{"compound": "ordered KGa0.5In0.5O2", "space_group": "P2/m", "method": "r2SCAN+rVV10", "average volume per atom [A^3/atom]": 13.1}
{"compound": "TaTl2AgO4", "space_group": "Cm", "system": "using the KTl2TaO4 cell parameters", "method": "HSE06", "calculated min. direct gap [eV]": 3.904}
{"compound": "TiZr2S3Se3", "space_group": "R3", "method": "HSEsol", "calculated band gap Eg [eV]": 0.90}
{"compound": "InCuNiHf", "space_group": "F-43m", "system": "ε_biax = -1% in the (001) plane", "method": "HSE06", "DOS near EF (about ±0.2 eV) [states/eV per atom]": 0.291, "⟨vF⟩ [10⁵ m/s]": 5.739, "energy relative to the unstrained structure [meV per atom]": 1.669, "mean biaxial stress (tension positive) [GPa]": -1.739}
{"compound": "Zr2RuZn2", "space_group": "I4/mmm", "method": "AM05", "remark": "doubtful: it includes the strain energy of another functional's geometry", "formation enthalpy [eV atom⁻¹]": -0.28}
{"compound": "Fe2SrPAs", "space_group": "I4mm", "method": "PBEsol", "elastic constant C33 [GPa]": 82.59, "elastic constant C44 [GPa]": 57.59, "Poisson's ratio νH in the Hill approximation": 0.246, "longitudinal wave velocity of the polycrystalline aggregate [km/s]": 5.194, "polycrystalline transverse sound velocity [km/s]": 3.013, "elastic-constant Debye temperature TD [K]": 390.1}
{"compound": "GaAgP2Se6", "space_group": "C2", "method": "PET-OMat-S+D3(BJ) (machine-learned potential)", "formation enthalpy [eV atom⁻¹]": -0.20}
{"compound": "Cd5ZnMgTe7", "space_group": "Cm", "method": "r2SCAN+rVV10", "calculated min. direct gap [eV]": 1.365}